amorphous InGaZnO4 (cooled at 3 K/ps), In atom (bonded to 6 O; 3.69 Å from the defect) at an O vacancy holding one H (charge -1; as H on metal; the missing O was bonded to 1 In, 1 Ga and 2 Zn; nearest metals Ga at 1.7 Å, Zn at 1.9 Å, In at 2.4 Å, Zn at 2.5 Å and Ga at 3.5 Å)
functional: HSE06 on r2SCAN geometries
remark: such values missed their lab check, which had only other elements; a learned potential made the glass; it may ionize in a larger cell; metals trap two of the electrons, and in HSE06 such forms are almost never as stable as charge +1
C_Q (e²qQ/h) of ¹¹⁵In: -158 MHz

amorphous In-Ga oxide (In:Ga = 2:1), In atom (bonded to 6 O; 3.71 Å from the defect) at interstitial H (charge -1; as H on metal; nearest metals In at 1.9 Å, In at 2.0 Å, In at 2.4 Å, Ga at 2.7 Å and Ga at 3.2 Å)
functional: LAK on r2SCAN geometries
remark: such values missed their lab check, which had only other elements; a learned potential made the glass; usually not the lowest form at this charge
C_Q (e²qQ/h) of ¹¹⁵In: -202 MHz

amorphous In-Ga-Zn oxide (In:Ga:Zn = 10:1:1), In atom (bonded to 5 O; to 6 O without the defect; 2.84 Å from the defect) at an O vacancy holding one H (charge +1; as H on metal; the missing O was bonded to 3 In and 1 Zn; nearest metals In at 2.1 Å, In at 2.2 Å, Zn at 2.4 Å, In at 2.8 Å and In at 3.4 Å)
functional: LAK on r2SCAN geometries
remark: such values missed their lab check, which had only other elements; a learned potential made the glass
C_Q (e²qQ/h) of ¹¹⁵In: -317 MHz

a-InGaZnO (In:Ga:Zn = 3:1:2), In atom (bonded to 4 O; to 5 O without the defect; 3.61 Å from the defect) at interstitial H (charge -1; as a hydroxyl; nearest metals Zn at 2.5 Å, Ga at 2.9 Å, In at 2.9 Å, Ga at 2.9 Å and In at 3.0 Å)
functional: r2SCAN meta-GGA
remark: such values missed their lab check, which had only other elements; a learned potential made the glass; it may ionize in a larger cell; metals trap two of the electrons, and in HSE06 such forms are almost never as stable as charge +1; the sign means little, as η is near 1
C_Q (e²qQ/h) of ¹¹⁵In: -301 MHz
electric-field-gradient (EFG) asymmetry η: 0.96

In<sub>2</sub>O<sub>3</sub> in the amorphous state, In atom (bonded to 5 O; 3.67 Å from the defect) at interstitial H (charge -1; as H on metal; nearest metals In at 1.8 Å, In at 2.0 Å, In at 2.8 Å, In at 3.2 Å and In at 3.3 Å)
functional: HSE06 on r2SCAN geometries
remark: such values missed their lab check, which had only other elements; a learned potential made the glass; usually not the lowest form at this charge
C_Q (e²qQ/h) of ¹¹⁵In: 130 MHz

a-InGaZnO (In:Ga:Zn = 2:1:2), In atom (bonded to 6 O; 3.74 Å from the defect) at an O vacancy (charge +2; the missing O was bonded to 3 In and 1 Zn; nearest metals In at 2.1 Å, Zn at 2.1 Å, In at 2.3 Å, In at 2.7 Å and In at 3.3 Å)
functional: LAK on r2SCAN geometries
remark: such values missed their lab check, which had only other elements; a learned potential made the glass
C_Q (e²qQ/h) of ¹¹⁵In: 177 MHz

a-InGaZnO (In:Ga:Zn = 5:1:6), In atom (bonded to 6 O at 2.03 to 2.47 Å), melt-quench model no. 4, without defects
functional: HSE06 on r2SCAN geometries
remark: such values missed their lab check, which had only other elements; a learned potential made the glass
C_Q (e²qQ/h) of ¹¹⁵In: -349 MHz